Within RPBE//rev-vdW-DF2, AlH3(N(CH3)3) adsorbed on Ru(0001) precovered with 1.3 hfac per nm² (1.59 nm² cell, hfac: hexafluoroacetylacetonate) (remark: the same calculation in rev-vdW-DF2 missed its lab check on clean surfaces; it may split as it lands) is found to have an adsorption energy (negative if bound) of -3.42 eV.